crystal, symmetry, theory, computed band gap [eV]
Al1 B2 N3, P3m1, r2SCAN meta-GGA, 3.7
As1 In3 P2, C2/m, r2SCAN+D4, 0.7